Simulation summary

| crystal | symmetry | system | functional | remark | result |
|---|---|---|---|---|---|
| TiAlSiN (10-10) surface | No. 186 | 4.9 Å thick film | DFT-r2SCAN | - | height difference between the highest and lowest nuclei in the film 5.294 Å |
| ScBaO$_3$ | No. 221 | Bi-on-Sc substitution, on 1 of 8 sublattice sites | TM | doubtful: it includes the strain energy of another functional's geometry | ΔE$_{sub}$ 3.43 eV |
| AlAuAg$_7$GeSb | No. 8 | - | DFT-r2SCAN | - | average DOS within approximately ±0.4 eV of the Fermi level 0.296 states/eV per atom; shear modulus (VRH average) 20.93 GPa; Hill-averaged Young's modulus 58.54 GPa; Ag$_7$AuAl$_2$Sb–Ag$_7$AuGe$_2$Sb mixing energy (Cm endmembers as reference) 1.823 meV atom⁻¹; Poisson's ratio from the Hill-averaged bulk and shear moduli 0.399; polycrystalline longitudinal sound velocity 3.541 km s⁻¹ |
| SiBiTe3 | - | Ge substituting for Bi in a sheet, 1 in 6 | DFT (LDA) | doubtful: it includes the strain energy of another functional's geometry | ΔE$_{sub}$ 0.76 eV |
| GaAl2P2Sb | I-4m2 | (100) surface, 8.0 Å film | DFT-PBEsol | - | ionisation energy 4.87 eV |
| ZrTe$_2$ (zirconium(IV) telluride) | No. 12 | (010) surface plane, 5.8 Å thick film | DFT-r2SCAN | - | workfunction 4.56 eV |
| Zr5NO2 | - | (110) film, about 10 Å thick (on the ordered crystal's own axes), with C for the outermost O | DFT-HSE06 | - | average DOS within approximately ±0.2 eV of the Fermi level 0.368 states/eV per atom |
| ordered ZnSe$_{0.5}$Te$_{0.5}$ (110) surface | No. 122 | 18.6 Å thick film | DFT-r2SCAN | - | specific surface energy 0.36 J/m^2 |
| Ru$_2$SrGeP | No. 107 | Pd-on-Ru substitution, on 1 of 10 sublattice sites | DFT-r2SCAN | - | ΔE$_{sub}$ -0.25 eV |
| HfCu$_2$Tl$_2$Se$_4$ | No. 12 | - | DFT-HSE06 | - | a-axis lattice constant 14.48 Å; lattice parameter b 3.934 Å; lattice parameter c 7.982 Å; mass per unit volume 7.969 g/cm3; mean nearest-neighbour distance 2.650 Å; lattice parameter β (conventional cell) 109.2 degrees |
| Mo$_4$Zr$_3$HfSi$_4$ | No. 6 | - | AM05 | - | average DOS within approximately ±0.4 eV of the Fermi level 0.476 states/eV per atom |
| In$_3$GaSbP$_2$As | No. 8 | - | vdW-DF | doubtful: it includes the strain energy of another functional's geometry | E$_f$ -0.16 eV per atom |